First-principles data

Q: What does DFT (r2SCAN) give for Pt4PdCu7 (space group P-3m1)?
A: The formation energy from the elements is -0.14 eV atom⁻¹.

Q: What does hybrid DFT (HSE06) give for NaLiZnSe2 (space group C2/m)?
A: The formation energy from the elements is -1.12 eV atom⁻¹.